Crystal, Symmetry, Theory, Formation energy [eV/atom]
orthorhombic BrF₃Ti, Cmc2₁, rev-vdW-DF2, -2.9
LuTe, P-6m2, r²SCAN, -1.3
tetragonal F₆HfZn, P4₂/m, r²SCAN, -3.5
hexagonal silver potassium carbonate, P6̄, HSE06+D3, -1.3
orthorhombic thallium trichlorostannate, Cmc2₁, r²SCAN+rVV10, -1.2
tetragonal SSnTh, I4/mmm, r²SCAN, -1.5
orthorhombic CsO₅Po₂Rb, Amm2, r²SCAN, -1.3
BeWN2, R3m, B3LYP, -0.8
LiMnBr4, P21/c, r²SCAN+U, -1.1
1T-zirconium(IV) selenide, P3̄m1, r²SCAN, -1.6
trigonal BrGeP, P3m1, r²SCAN+rVV10, -0.3
cubic Be₂Rh, Fd3̄m, r²SCAN, -0.5
rhombohedral Cd₄Cu₃InPd₂, R3̄m, r²SCAN, -0.2
rhombohedral LaLiTe₂, R3̄m, r²SCAN+rVV10, -1.6
tetragonal NaO₈Pa₃, I4/mmm, r²SCAN+rVV10, -3.7
TcOs2, P63/mmc, r²SCAN, -0.1
orthorhombic AlNiSiY, Cmcm, r²SCAN, -0.8
SrInO(OH)3, P1, PBEsol, -1.6
hexagonal AuCaSb, P6₃mc, r²SCAN, -0.9
tetragonal Au₄Pt, I4/m, r²SCAN, 0.0
orthorhombic AuBa₂CdPb₆, Amm2, r²SCAN, -0.4
Na2AgPb, F-43m, PBEsol, -0.1
tetragonal LaLiO₇Ta₂, I4̄m2, r²SCAN, -3.2
tetragonal AlTeY, P4/nmm, r²SCAN+rVV10, -0.9